{"formula": "SiICH3 on Si-terminated hexagonal MoSi2(10-11)", "xc": "r2SCAN+rVV10//rev-vdW-DF2", "remark": "the same calculation in rev-vdW-DF2 missed its lab check", "energy of formation from CH4(g), SiH4(g), HI(g) and H2(g) [eV]": -1.76}